Calculated properties

According to HSE06, a 3-fold coordinated fluorine atom in a 2 nm HfO₂ dielectric (1.205 nm SiO₂ underlayer, +0.4 V dipole) has a binding energy of 0.000 eV.